First-principles data

LDA run on VHgO3 [P-1], 2D sheet, 2 layers finished: electron affinity χ = 5.86 eV
r2SCAN+SOC run on Cs2PbF2Cl2 [I4/mmm], (100) surface, 9.7 Å film finished: electron affinity χ = 1.88 eV
r²SCAN run on Ac2MgO4 [I4/mmm], (100) surface plane, 9.8 Å film finished: electron affinity χ = 1.37 eV
rev-vdW-DF2 run on GaInSSe2 [R3m], 2D sheet, 1 layer (remark: doubtful) finished: electron affinity χ = 4.51 eV
HSE06 run on orthorhombic lead chloride, (100) surface plane, 7.7 Å film finished: electron affinity χ = 2.78 eV
optB88-vdW run on ZnSe [R3m], (11-20) surface, 10.0 Å film finished: electron affinity χ = 3.79 eV; vs measured: ZnSe (F-43m): electron affinity = 4.09 eV (approximate value)
r²SCAN run on tin sesquiselenide (Sn2Se3) [Pnma], (001) surface plane, 21.4 Å film finished: electron affinity χ = 4.70 eV
HSE03 run on Al3GaInSb5 [Cm], (010) surface plane, 8.8 Å film finished: electron affinity χ = 3.90 eV
PBEsol run on ZnCs4As2 [R-3m], (11-20) surface plane, 6.2 Å film finished: electron affinity χ = 1.16 eV
r2SCAN+rVV10 run on potassium tetrachloroferrate(III) (KFeCl4) [P21/c], (001) surface plane, 4.9 Å film finished: electron affinity χ = 5.27 eV
HISS run on double perovskite NbAlCa2O6, (010) surface plane, 8.1 Å film finished: electron affinity χ = 2.44 eV
HSE06 run on ordered PtSe1.5Te0.5 [C2/m], 2D sheet, 1 layer (remark: doubtful: this k-mesh is coarse for a metal) finished: electron affinity χ = 4.14 eV
LAK run on SnZrS4 [Pmc21], 2D sheet, 2 layers finished: electron affinity χ = 6.06 eV
HISS run on PaCs2F7 [C2/c], (001) surface plane, 7.0 Å film finished: electron affinity χ = 2.39 eV
r²SCAN run on In4PAsSb2 [P3m1], (11-20) surface plane, 8.8 Å film finished: electron affinity χ = 3.81 eV
SCAN+rVV10 run on Sn2S3Se [P-1], sheet, 2 layers finished: electron affinity χ = 5.33 eV
PBEsol run on La2OS2 [Cmc21], (010) surface plane, 22.9 Å film finished: electron affinity χ = 2.94 eV
TASK run on AlInPSb [Cc], (010) surface plane, 8.5 Å film finished: electron affinity χ = 3.40 eV
r²SCAN run on Ga3In2P4As [Imm2], (100) surface plane, 4.0 Å film finished: electron affinity χ = 3.79 eV
r2SCAN+D3(BJ)-ATM run on Ti2Se3 [R-3c], (10-11) surface, 10.3 Å film finished: electron affinity χ = 5.07 eV
r2SCAN+D3(BJ)-ATM run on Cd2OSe [Cmc21], (100) surface plane, 9.3 Å film finished: electron affinity χ = 4.63 eV
LDA run on NiCo2TiSi2 [Pmn21], (100) surface plane, 3.6 Å film finished: electron affinity χ = 4.04 eV
PBEsol run on ordered HfS0.5Se1.5, 2D sheet finished: electron affinity χ = 5.11 eV
EV93 run on Ca2AlGeAs [P21/m], (010) surface, 16.9 Å film finished: electron affinity χ = 2.75 eV